Compound & Space group & Theory & Remark & Magnetic moment per atom [Bohr magnetons per atom] \\
\hline
Sr3Cu2Fe2O5Se2 & I4/mmm, No. 139 & r2SCAN meta-GGA & - & 0.0 \\
Li3TeSe3Cl & R3m, No. 160 & r2SCAN+rVV10 & - & 0.0 \\
Ba4LaS5 & I4/m, No. 87 & r2SCAN+rVV10 & - & 0.0 \\
HoPd6Cu6 & Immm, No. 71 & r2SCAN meta-GGA & 4f moments left out & 0.0 \\
Ho2Co2Ga & Immm & r2SCAN meta-GGA & 4f moments left out & 0.5 \\
B1 calcium monotelluride & - & HSE06+D3 & - & 0.0 \\
Th3IrTe2 & C2/m, No. 12 & r2SCAN+rVV10 & - & 0.0 \\
Hf2Co2Ga & P4/mbm, No. 127 & r2SCAN meta-GGA & - & 0.0 \\